DFT results

| Formula | Symmetry | System | Functional | Formation energy of H⁺ with the Fermi level at the H donor level [eV] |
|---|---|---|---|---|
| BaSi3O7 | Ama2 | interstitial H | derived from HSE06, and from the study of a defect (r2SCAN, against HSE06's band edges) | 1.99 |